First-principles data

[DFT-LDA] In3S4 (C2/m): density of electronic states g(E) within roughly 0.2 eV on either side of the Fermi level = 0.182 states/eV per atom
[r²SCAN] Tl6WO12 (R-3), sheared by +4.5% between the [11-20] and [0001] axes: nearest-neighbor distance averaged over all atoms = 2.055 Å, shortest center-to-vertex distance in the O coordination polyhedron = 1.918 Å, maximum distance from O to its first-shell neighbors = 2.416 Å
[GGA-PBE] Sc4Fe7P2 (Pbam): magnetization M = 0.0 μ_B/atom
[PET-MAD-S 1.6 (machine-learned potential)] Cs2KAsF6 (Fm-3m): Hill shear modulus = 17.65 GPa, Young's modulus (Voigt–Reuss–Hill average) = 45.58 GPa, stiffness matrix element C11 = 73.78 GPa, stiffness matrix element C12 = 17.60 GPa, stiffness matrix element C44 = 12.82 GPa, ν_VRH = 0.291
[r2SCAN+rVV10] YAuZn4 (F-43m), on the lattice of YRhZn4: calculated Eg = 0.0 eV
[HSE06@PBE] indium sesquioxide (In2O3) (Pbcn), sheared by +2.4% between the [001] and [010] axes: calculated Eg = 2.4 eV [experimental value: unstrained In2O3 (bixbyite, Ia-3): band gap = 2.9 eV (direct)]
[DD-PBE0] C3H7SbO2 (P-1): calculated Eg = 6.2 eV
[DFT-LDA] ordered GaP0.4As0.2Sb0.4 (I-4m2), biaxial ε∥ = -3%, (001) plane: calculated min. direct gap = 0.295 eV
[GGA-PBEsol] NiTi (P31m), at 2 GPa: relative change in volume ΔV/V0 = -1.168 %
[PBEsol+DMFT] Y2PdAu3Ga4 (P-4m2): largest paramagnetic-state d-shell local moment at long times = 0.016 μ_B, highest instantaneous on-site magnetic moment of the d electrons = 0.726 μ_B, quasi-particle mass in units of the bare band mass = 1.003
[PBEsol+D3(BJ)] CH4N2Se (Pmc21), with the lattice vectors of CH4N2S (remark: doubtful: a control may not isolate what it is meant to, or may not be quite as described): hole conductivity effective mass (directional harmonic mean) = 0.950 m₀
[r2SCAN+D3(BJ)] Sc2GeTe (I-42d): average volume per atom = 32 Å3/atom
[HSE12s] chlorine (Cl) (Pbca), at 6 GPa: effective mass of electrons = 1.15 m₀
[HSE06+D3(BJ)] Ti3NbSe8 (P-6m2): calculated Eg = 0.0 eV
[HSE] Ta6FeSb2 (P-62m): average volume per atom = 18 Å3/atom
[GGA-PBEsol] NaAg2ScCl6 (R3): Hill shear modulus = 8.20 GPa, Young's modulus (Voigt–Reuss–Hill average) = 22.82 GPa, stiffness matrix element C11 = 48.52 GPa, stiffness matrix element C12 = 31.94 GPa, stiffness matrix element C13 = 28.44 GPa